How well do first-principles methods describe α-spodumene (LiAlSi2O6)?

### Transverse speed of sound
| source | value | notes |
|---|---|---|
| r²SCAN | 5.19 km/s | calculated |
| measured | 4813 m/s, or 4.813 km/s | spodumene, isotropic Voigt-Reuss-Hill average from single-crystal elastic constants |

### Longitudinal speed of sound
| source | value | notes |
|---|---|---|
| r²SCAN | 9.07 km/s | calculated |
| measured | 8410 m/s, or 8.41 km/s | spodumene, isotropic Voigt-Reuss-Hill average from single-crystal elastic constants |
| measured | 9.2 km/s | spodumene, single crystal, average over directions, extrapolated from high pressure to atmospheric, natural crystal, ultrasonic pulse |

### Bulk modulus
| source | value | notes |
|---|---|---|
| r²SCAN+rVV10 | 151 GPa | calculated |
| PBE0 | 144 GPa | calculated |
| optB88-vdW | 140 GPa | calculated |
| r²SCAN+D3 | 151 GPa | calculated |
| HSE | 144 GPa | calculated |
| GGA-PBEsol | 138 GPa | calculated |
| GGA-PBE | 130 GPa | calculated |
| B3LYP | 135 GPa | calculated |
| r²SCANh | 150 GPa | calculated |
| DFT-LDA | 149 GPa | calculated |
| r²SCAN+D4 | 150 GPa | calculated |
| BEEF-vdW | 130 GPa | calculated |
| r²SCAN | 147 GPa | calculated |
| rVV10 | 137 GPa | calculated |
| measured | 123.5 GPa | spodumene, single crystal, 298 K, adiabatic |
| measured | 144 GPa | spodumene HT-C2/c |